DFT results

r²SCAN+rVV10 run on monoclinic Ba2Sn2Sb3 (C2/m, #12), Sb-121 Moessbauer spectrometry finished: mean IS (vs. InSb) = -0.64 mm/s
r2SCAN run on orthorhombic Sc2HfFe (Pnma, #62) finished: per-atom electron population of the occupied Sc(3d) states = 1.8, band center ε_3d − E_F of occupied Sc states = -1.44 eV, per-atom electron population of the occupied Hf(5d) states = 3.1, band center ε_5d − E_F of occupied Hf states = -1.61 eV, per-atom electron population of the occupied Fe(3d) states = 7.0, band center ε_3d − E_F of occupied Fe states = -1.89 eV
r2SCAN run on monoclinic Zr2TiNi3PdAs4 (Pm, #6) finished: elastic constant C11 = 194 GPa, elastic constant C12 = 104 GPa, elastic constant C13 = 98.5 GPa, elastic constant C22 = 216 GPa, elastic constant C23 = 106 GPa, elastic constant C33 = 245 GPa
r2SCAN run on monoclinic Rh4SnSi3 (Pm, #6) finished: ε_2 at 3 eV excluding the intraband (Drude) term = 16, ε_2 at 5 eV excluding the intraband (Drude) term = 11
GW (G0W0 from r²SCAN) run on rhombohedral Tl2O (R-3m, #166) finished: theoretical VBM–CBM gap = 1.07 eV
r2SCAN run on orthorhombic Sc2Rh5Sb (Pbam, #55), Sb-121 Moessbauer spectrometry finished: Sb Mössbauer isomer shift with respect to InSb = 3.21 mm/s, electric quadrupole interaction parameter eQV_zz for antimony = 2.82 mm/s, Sb-site V_zz = -6.43 ×10²¹ V/m², (V_xx − V_yy)/V_zz at the Sb site = 0.85
r2SCAN run on tetragonal Sc4RhPt3 (P4/mmm, #123) finished: formation energy from the elements = -1.24 eV per atom
r2SCAN run on cubic Y4O (Pm-3m, #221) finished: average QTAIM atomic volume of Y = 27.6 Å³, average QTAIM atomic volume of O = 14.6 Å³